When Cs₄H₂ClBr (P2/m, no. 10) (under an applied pressure of 6 GPa) is calculated with WC, the mean atomic volume is 27.7 A^3/atom.
We ran LDA on Zr₂Ge (I4/mcm, no. 140) and found that its mean atomic volume is 18.9 A^3/atom.